Computed values

Compound & Space group & Case & Functional & Remark & Magnetic moment [μB/atom] \\
\hline
Tl6FeO4 & P63mc & - & DFT (r2SCAN) & - & 0.36 \\
CoNiO4 & - & sheet & rVV10+U & - & 0.17 \\
CaCu5-type lanthanum pentanickel & - & (0001) in-plane biaxial strain of +0.8% & DFT-PBE & - & 0.22 \\
Ti6Ni7Ga16 & Fm-3m & - & DFT-PBE & - & 0.00 \\
NaRh3Mn2O8 & R3m & - & PBE+U & - & 0.57 \\
Y6CoBr10 & P-1 & -2% uniaxial deformation along [100] & DFT-PBE & doubtful: the cells may differ in a second way, such as a distortion that only some of them made, so their differences needn't come from the stated change & 0.06 \\
NiCoIn & P3m1 & - & LAK & - & 0.69 \\
CsMnPO4 & Pnma & - & PBE+U & - & 0.00 \\
TiReFeRh & P4mm & - & DFT (LDA) & doubtful & 0.28 \\
Ru2CoPd & P4/mmm & - & DFT-PBE & doubtful & 0.38 \\
CrP (chromium phosphide) & I4/mmm & - & DFT-PBEsol & - & 0.00 \\
Mo2Fe & Fmmm & - & vdW-DF-C09 & - & 0.69 \\
KNaFeF4 & I4mm & at 6 GPa & DFT-PBEsol & - & 0.00 \\
LiMn5O7F & R3m & - & PBE+U & - & 1.50 \\
Li2FeO2F & P-3m1 & - & DFT (r2SCAN) & - & 0.83 \\
MnCuInAl & P4mm & - & DFT (LDA) & - & 0.61 \\